Task: estimate the r2SCAN result for a (103)-oriented tetragonal Os2Ta2Tb surface (I4/mmm).
Answer: work function 3.60 eV

Q: What does r2SCAN give for a (212)-oriented tetragonal AuRh2Zr surface (P4/mmm)?
A: The work function is 4.44 eV.